(101) face of alpha-cristobalite SiO2 carrying 4.9 hydroxyls per square nanometre as single silanols, N atom (in a molecule with no bond to the surface; bonded to 2 N; accepting 2 H bonds from O) of intact adsorbed benzotriazole, θ = 0.61 nm⁻² by HSE06 ΔSCF on r2SCAN+rVV10 geometries (remark: not checked against measurements) → core-level N 1s binding-energy shift (relative to N bonded to 2 N in gaseous benzotriazole) 0.16 eV